Simulation summary

- ZrPd4Al3 in R-3m: DFT-PBEsol lowest zone-center optical phonon frequency (negative if imaginary) 79.67 cm⁻¹
- Au2Ag3In2 in C2/m: HISS mean density of states in a window of roughly ±0.4 eV centred on E<sub>F</sub> 0.227 states/eV per atom
- CaCu9Cd2, (100) film, about 8 Å thick: N12-SX work function 4.14 eV
- SrWO<sub>4</sub> in P2/c, no. 13: PET-OMat-S (machine-learned potential) V/N 14.8 Å^3/atom
- Ru<sub>2</sub>CuZn<sub>9</sub> in P4/mmm, no. 123, neutral ruthenium on the zinc site (site 3 of 4), relative to the pure elements, supercell of 48 atoms: PET-MAD-S 1.6 (machine-learned potential) defect formation energy 1.06 eV
- AgRa2ReS6 in No. 225: SCAN mean density of states in a window of roughly ±0.4 eV centred on E<sub>F</sub> 0.713 states/eV per atom
- Co<sub>3</sub>Pd in P-6m2, no. 187: PBEsol+DMFT maximum PM-phase persistent d-shell moment 1.165 μ_B, largest unscreened (instantaneous) d-shell local moment 1.740 μ_B, quasiparticle mass enhancement 2.909
- La<sub>6</sub>GaSb<sub>2</sub>, (10-10)-oriented film, approximately 15 Å thick, indexed in the unit cell of the ordered structure: HISS work function 2.99 eV
- V<sub>8</sub>Zn in I4/mmm, no. 139: DFT-r2SCAN mean density of states in a window of roughly ±0.4 eV centred on E<sub>F</sub> 1.186 states/eV per atom
- Ti<sub>6</sub>PdSn in Pm-3, no. 200, tungsten incorporated on the titanium sublattice, 1 in every 24 substituted: DFT-PBEsol mean density of states in a window of roughly ±0.4 eV centred on E<sub>F</sub> 1.124 states/eV per atom
- RuNi3Si2 in Pmc21: PET-OMat-S (machine-learned potential) elastic Debye temperature θ<sub>D</sub> 432.2 K
- WCoGe in P-62m, (10-10) surface, 15.6 Å film: DFT-r2SCAN mean density of states in a window of roughly ±0.2 eV centred on E<sub>F</sub> 0.433 states/eV per atom, spin polarization near E<sub>F</sub> 10.16 %, maximum atom-resolved spin moment 1.716 μ_B
- ScIn<sub>3</sub>Ga<sub>2</sub>Al<sub>4</sub>N<sub>10</sub> in C2, no. 5: PET-MAD-S 1.6 (machine-learned potential) K<sub>0</sub> 176 GPa
- Zr<sub>4</sub>Ni<sub>7</sub>Ge<sub>6</sub> in Im-3m, no. 229, neutral vacancy on the zirconium sublattice, 34 atoms per supercell: DFT-r2SCAN mean density of states in a window of roughly ±0.4 eV centred on E<sub>F</sub> 0.682 states/eV per atom
- CaMg<sub>2</sub>Rh(010) surface in Pnma, no. 62, d<sub>slab</sub> = 7.8 Å: HISS (remark: doubtful: it includes the strain energy of another functional's geometry) E<sub>surf</sub> 0.82 J m-2
- CdHg2Zn3Te6 in Cm: BLYP+U computed largest gap near E<sub>F</sub> 0.362 eV, computed energy of the lowest unoccupied state relative to the highest occupied state 0.362 eV
- ScRh<sub>4</sub>Ga<sub>3</sub> in R-3m, no. 166, neutral scandium on the rhodium site (14-fold site), 32 atoms per supercell: DFT-PBEsol mean density of states in a window of roughly ±0.4 eV centred on E<sub>F</sub> 0.390 states/eV per atom
- TaW<sub>6</sub>Al in P4/mmm, no. 123, neutral vacancy on the tantalum sublattice, 32 atoms per supercell: DFT-HSE06 mean density of states in a window of roughly ±0.4 eV centred on E<sub>F</sub> 0.565 states/eV per atom
- SrLaAu<sub>3</sub>(010) surface in Cmcm, no. 63, d<sub>slab</sub> = 14.3 Å: DFT-r2SCAN E<sub>surf</sub> 0.74 J m-2
- Pb<sub>3</sub>Sn<sub>2</sub>SeTe<sub>4</sub> in Cm, no. 8, arsenic incorporated on the tellurium sublattice (site 2 of 4), 1 in every 12 substituted: DFT-HSE06 (remark: doubtful: it includes the strain energy of another functional's geometry) substitutional energy 1.15 eV
- ZnAl2SeTe3 in P1, neutral Zn vacancy, 35-atom cell, from the pure elements: N12 (remark: doubtful: it includes the strain energy of another functional's geometry) defect formation energy 2.25 eV
- Pd7AlGe2 in I4/mmm, (100) surface, 6.0 Å film: DFT (LDA) (remark: doubtful: it includes the strain energy of another functional's geometry) E<sub>surf</sub> 1.75 J m-2
- Sb<sub>4</sub>Se<sub>3</sub>Te<sub>3</sub> in Immm, no. 71: HLE17 mean density of states in a window of roughly ±0.2 eV centred on E<sub>F</sub> 0.468 states/eV per atom
- HfRuGa<sub>5</sub> in P4/mmm, no. 123, titanium incorporated on the hafnium sublattice, 1 in every 4 substituted: r2SCAN+SOC substitutional energy 0.30 eV